Compound, Space group, Theory, Remark, Result
TaGaSrSe5, C2/c, HSE06 hybrid DFT, doubtful: the gap is so narrow that the bands may be inverted, mh* (harmonic average over directions) 0.152 mₑ
Ca2MgS3, Immm, r2SCAN meta-GGA, -, mh* (harmonic average over directions) 0.543 mₑ; G_Hill 44.30 GPa; Hill Young's modulus EH 108.6 GPa; polycrystalline Poisson's ratio ν (Hill average) 0.226; isotropic aggregate VP 6.932 km s⁻¹
InGa5P4As2, P3m1, DFT-LDA, -, mh* (harmonic average over directions) 0.191 mₑ
Zr3Mg2SrN6, C2/m, r2SCAN meta-GGA, -, mh* (harmonic average over directions) 0.456 mₑ; G_Hill 114.1 GPa; Hill Young's modulus EH 281.1 GPa; largest normal-mode wavenumber at the simulation cell's Brillouin-zone center 647.6 1/cm; mixing energy relative to SrZrN2 and MgZrN2 in the R-3m structure 92.93 meV per atom; polycrystalline Poisson's ratio ν (Hill average) 0.232
Ga4InSb2P3, Cm, r2SCAN+D3(BJ)-ATM, -, mh* (harmonic average over directions) 0.142 mₑ; mixing energy relative to InGa4Sb5 and InGa4P5 in the Imm2 structure 44.51 meV per atom
MgZn6Se6Te, R3m, DFT (PBEsol), doubtful: the gap is so narrow that the bands may be inverted, mh* (harmonic average over directions) 0.364 mₑ
La2CaO4, Fd-3m, DFT (PBEsol), -, mh* (harmonic average over directions) 2.355 mₑ; G_Hill 36.16 GPa; Hill Young's modulus EH 96.42 GPa; elastic stiffness c11 137.5 GPa; elastic stiffness c12 75.95 GPa
Al2Cu2SeTe3, C2, DFT (PBEsol), -, mh* (harmonic average over directions) 0.244 mₑ; G_Hill 26.45 GPa; Hill Young's modulus EH 69.34 GPa; polycrystalline Poisson's ratio ν (Hill average) 0.311; isotropic aggregate VP 4.279 km s⁻¹; transverse elastic wave velocity in the polycrystal 2.241 km s⁻¹
Ca2GeSiN4, I-4, TASK, -, mh* (harmonic average over directions) 1.281 mₑ
AlZnAsS, R3m, DFT-LDA, -, mh* (harmonic average over directions) 0.260 mₑ
WMnSr2O6, I4/m, r2SCAN meta-GGA, not the ground state; doubtful, mh* (harmonic average over directions) 0.795 mₑ
TlSb2O4Br, P4/mmm, DFT-LDA, -, mh* (harmonic average over directions) 0.686 mₑ; median photon energy of the optical transitions 5.207 eV
AgCuSi2N2O2, Pm, TASK, -, mh* (harmonic average over directions) 0.731 mₑ
KLi3O2, Pn-3m, DFT (PBEsol), doubtful, mh* (harmonic average over directions) 4.485 mₑ
AuCa2N, R-3m, DFT (PBEsol), doubtful: two programs disagree under PBEsol, mh* (harmonic average over directions) 2.071 mₑ
K2PtSeS, C2/c, DFT (PBEsol), doubtful: two programs disagree under PBEsol, mh* (harmonic average over directions) 1.325 mₑ
BiLi2SbSe4, P2/m, DFT (PBEsol), -, mh* (harmonic average over directions) 0.726 mₑ; G_Hill 25.56 GPa; Hill Young's modulus EH 63.86 GPa; polycrystalline Poisson's ratio ν (Hill average) 0.249; isotropic aggregate VP 3.575 km s⁻¹
Al3P2As, Imm2, DFT-LDA, -, mh* (harmonic average over directions) 0.342 mₑ; G_Hill 44.91 GPa; Hill Young's modulus EH 114.5 GPa; polycrystalline Poisson's ratio ν (Hill average) 0.275; HV (empirical estimate) 6.781 GPa
Mg2BN2Cl, C2/c, DFT (PBEsol), -, mh* (harmonic average over directions) 1.730 mₑ; G_Hill 24.56 GPa; Hill Young's modulus EH 65.96 GPa; polycrystalline Poisson's ratio ν (Hill average) 0.343; isotropic aggregate VP 6.699 km s⁻¹
Pb2MgS2Se, I4/mmm, HLE16, -, mh* (harmonic average over directions) 0.477 mₑ
SnTiS4, P3m1, HLE16, doubtful, mh* (harmonic average over directions) 0.324 mₑ
SnCaSe2, R-3m, r2SCAN meta-GGA, -, mh* (harmonic average over directions) 0.273 mₑ
SrMg2SbBi, P3m1, DFT-LDA, -, mh* (harmonic average over directions) 0.168 mₑ; G_Hill 27.18 GPa; Hill Young's modulus EH 67.07 GPa; elastic stiffness c11 80.76 GPa; elastic stiffness c12 26.65 GPa
SrRa2S3, Immm, DFT (PBEsol), doubtful, mh* (harmonic average over directions) 0.678 mₑ